Computed values

clean TiN (100) facet, reaction triazole → C2H3N3* (with its ring open; triazole = 1,2,4-triazole), A = 1.16 nm² per cell by rev-vdW-DF2//r²SCAN+rVV10 (remark: not checked against measurements) → ΔE_rxn (separated reactants → adsorbed products) -1.67 eV
AlH2I(ads) → AlHI(ads) + H(ads) on Al-terminated Al3Ta(110) by RPBE//rev-vdW-DF2 (remark: this method puts whole depositions too far uphill) → reaction energy at infinite separation of the adsorbed species 0.68 eV
bare W(110) surface, reaction HfCp2Cl2 → Hf(C5H5)2Cl* + Cl* (HfCp2Cl2 = dichlorobis(cyclopentadienyl)hafnium) at a full inhibitor layer of acetic acid (bound by AcOH → C2H3O2* + ½ H2; 7.4 per nm²), less one molecule per cell,, A = 1.48 nm² per cell by optB88-vdW//r²SCAN+rVV10 (remark: not checked against measurements; a product has no bond to the surface, and might desorb; the inhibitors move aside, over an unknown barrier) → ΔE_rxn (separated reactants → adsorbed products) 0.42 eV
hydrogenated amorphous silicon, with 10% H (modelled as H12Si108), reaction Si-H + H2O → Si-OH + H2 of one molecule with one Si-H bond, at one 1.5 Å bond picked for a low transition state, with the attacked Si bonded to H at 1.50, Si at 2.30, Si at 2.32 and Si at 2.32 Å, and the leaving H to 1 Si by PBE0-D3(BJ) on r²SCAN+rVV10 geometries (remark: the same calculation in r2SCAN+rVV10 missed its lab check on reaction energies; a learned potential made the glass; some cells of the glass have a lower form) → reaction energy (relative to the gas-phase molecule and pristine glass, by-product in the gas phase, negative if exothermic) -0.62 eV
bare Ru(0001), reaction HfCpCl3 → C5H4Cl3Hf* + H* (by C-H scission; HfCpCl3 = trichloro(cyclopentadienyl)hafnium), 1.01 nm² cell by r²SCAN+rVV10 (remark: not checked against measurements) → adsorbed-product state energy with respect to the isolated reactants (with annealing of the surface) -3.08 eV
clean rutile TiO2(110) surface, etch step *OH + *OH → *O + H2O(g) (H2O forming from OH and a neighbouring OH; once the site has reacted with 2 HBr), surface area of 1.15 nm² per cell by HSE06-D3(BJ)//r²SCAN+rVV10 (remark: not checked against measurements; other bonds change too; sensitive to the slab's thickness; the initial surface may have a lower form) → ΔE_rxn (separated products, best site found) 1.64 eV
elementary step *Pt(CH2CHCH2)2 + *H → *Pt(CH2CHCH2) + *CH3CHCH2 on the Si-terminated (011) surface of PtSi (b < a < c setting) by rev-vdW-DF2 (remark: this method puts whole depositions too far uphill) → reaction energy at infinite separation of the adsorbed species -0.08 eV
amorphous SiO2 with 4.1 OH per nm², reaction WF6 → WF5* + F* (opening one of the surface's Si-O bonds), 1.45 nm² cell by optB88-vdW//r²SCAN+rVV10 (remark: not checked against measurements; one patch of a glass that a learned potential made; the slab has a lower form) → ΔE_rxn (separated reactants → adsorbed products) -1.04 eV